First-principles data

DFT-HSE06 predicts that CdBH5 (C2/c, monoclinic) (-1.5% biaxial strain in the (001) plane) has a maximum first-shell bond length around cadmium of 1.837 angstrom.
DFT-HSE06 predicts that MgCd2Te3 (Cc, monoclinic) (+0.5% uniaxial strain along [010]) has a maximum first-shell bond length around cadmium of 2.847 angstrom and an average strain perpendicular to the loading direction of -0.169 %.
DFT-r2SCAN predicts that CdAsP (C2) (at 0.5 GPa) has a maximum first-shell bond length around cadmium of 2.966 angstrom and a volumetric change of -1.116 %.
DFT-r2SCAN predicts that Ru6Cd5P (Immm) (at 10 GPa) has a maximum first-shell bond length around cadmium of 3.288 angstrom and a volumetric change of -5.865 %.